Simulation summary

Mg2SeTe (space group R-3m), at 4 GPa
functional: DFT (r2SCAN)
remark: doubtful
lattice thermal conductivity at 300 K, averaged over x, y and z: 4.931 W/m·K
κ_L (⊥ c, 300 K): 4.767 W/m·K
lattice thermal conductivity κ_L along c at 300 K: 5.260 W/m·K
lattice thermal conductivity (κ_xx + κ_yy + κ_zz)/3 at 300 K with one isotope per element: 5.045 W/m·K

TiSi3C4 (space group P-4m2), at 4 GPa
functional: PET-OMat-S (machine-learned potential)
lattice thermal conductivity at 300 K, averaged over x, y and z: 116.7 W/m·K
κ_L (⊥ c, 300 K): 145.5 W/m·K
lattice thermal conductivity κ_L along c at 300 K: 58.93 W/m·K
lattice thermal conductivity (κ_xx + κ_yy + κ_zz)/3 at 300 K with one isotope per element: 130.4 W/m·K

BN (space group F-43m)
functional: DFT (r2SCAN)
lattice thermal conductivity at 300 K, averaged over x, y and z: 818.0 W/m·K
lattice thermal conductivity (κ_xx + κ_yy + κ_zz)/3 at 300 K with one isotope per element: 1812 W/m·K
expt.: thermal conductivity 6 W/(cm K) (cubic, polycrystal)

tetragonal AsBeLi (space group P4/nmm), (100) biaxial strain, ε = +1.5%
functional: PET-OMat-S (machine-learned potential)
lattice thermal conductivity at 300 K, averaged over x, y and z: 6.108 W/m·K
κ_L (⊥ c, 300 K): 7.735 W/m·K
lattice thermal conductivity κ_L along c at 300 K: 2.853 W/m·K
lattice thermal conductivity (κ_xx + κ_yy + κ_zz)/3 at 300 K with one isotope per element: 6.118 W/m·K

zinc-blende AlAs
functional: PET-OMat-S (machine-learned potential)
lattice thermal conductivity at 300 K, averaged over x, y and z: 75.24 W/m·K
lattice thermal conductivity (κ_xx + κ_yy + κ_zz)/3 at 300 K with one isotope per element: 75.24 W/m·K
expt.: thermal conductivity 0.8 W/(cm K) (zincblende)

cubic ordered ScAuSn₀.₂₅Ge₀.₇₅ (space group P4̄3m)
functional: DFT (r2SCAN)
lattice thermal conductivity at 300 K, averaged over x, y and z: 10.58 W/m·K
lattice thermal conductivity (κ_xx + κ_yy + κ_zz)/3 at 300 K with one isotope per element: 10.64 W/m·K

cubic ordered Sc₀.₇₅In₀.₂₅N (space group Pm3̄m), at a pressure of 3 GPa
functional: PET-OMat-S (machine-learned potential)
lattice thermal conductivity at 300 K, averaged over x, y and z: 16.88 W/m·K
lattice thermal conductivity (κ_xx + κ_yy + κ_zz)/3 at 300 K with one isotope per element: 16.90 W/m·K

wurtzite OZn (space group P6₃mc), under +1.5% shear between [0001] and [112̄0]
functional: PET-OMat-S+D3(BJ) (machine-learned potential)
lattice thermal conductivity at 300 K, averaged over x, y and z: 44.69 W/m·K
κ_L (⊥ c, 300 K): 42.41 W/m·K
lattice thermal conductivity κ_L along c at 300 K: 49.26 W/m·K
lattice thermal conductivity (κ_xx + κ_yy + κ_zz)/3 at 300 K with one isotope per element: 49.66 W/m·K
expt.: unstrained OZn (P63mc): thermal conductivity 0.6 W/(cm K), thermal conductivity 54 W/(m K) (single crystal, along c, 300 K); unstrained OZn (wurtzite, P63mc): thermal conductivity 60 W/(m K) (in the basal plane)

rock-salt MgTe
functional: DFT (r2SCAN)
remark: doubtful: two programs disagree under PBEsol
lattice thermal conductivity at 300 K, averaged over x, y and z: 5.102 W/m·K
lattice thermal conductivity (κ_xx + κ_yy + κ_zz)/3 at 300 K with one isotope per element: 5.189 W/m·K

BeZn3Se4 (space group P-43m)
functional: DFT (PBEsol)
lattice thermal conductivity at 300 K, averaged over x, y and z: 16.51 W/m·K
lattice thermal conductivity (κ_xx + κ_yy + κ_zz)/3 at 300 K with one isotope per element: 17.76 W/m·K

tetragonal AlSb (space group P4₂/mnm), uniaxial [110] strain of -1%
functional: PET-MAD-S 1.6+D3(BJ) (machine-learned potential)
lattice thermal conductivity at 300 K, averaged over x, y and z: 15.60 W/m·K
κ_L (⊥ c, 300 K): 13.32 W/m·K
lattice thermal conductivity κ_L along c at 300 K: 20.17 W/m·K
lattice thermal conductivity (κ_xx + κ_yy + κ_zz)/3 at 300 K with one isotope per element: 15.84 W/m·K
expt.: AlSb (F-43m): thermal conductivity 60 W/(m K) (298 K, undoped)

In3AlAs2P2 (space group P3m1)
functional: PET-OMat-S (machine-learned potential)
lattice thermal conductivity at 300 K, averaged over x, y and z: 22.09 W/m·K
κ_L (⊥ c, 300 K): 24.06 W/m·K
lattice thermal conductivity κ_L along c at 300 K: 18.16 W/m·K
lattice thermal conductivity (κ_xx + κ_yy + κ_zz)/3 at 300 K with one isotope per element: 22.16 W/m·K